Simulation summary

Task: estimate the hybrid DFT (HSE06) result for the Ca_Hf–W_Hf pair in monoclinic hafnium oxide (space group No. 14) (charge +1, spin 1/2, about C1 symmetry, nucleus: Ca with 7 O at 2.22 to 2.43 Å, part of the defect, 2.27 Å from the atom with the most spin) (remark: this charge is never the stable one; the isotropic part lacks core polarization).
Answer: principal ⁴³Ca hyperfine value (smallest in size) -0.42 MHz, principal ⁴³Ca hyperfine value (middle in size) 1.22 MHz and principal ⁴³Ca hyperfine value (largest in size) 1.27 MHz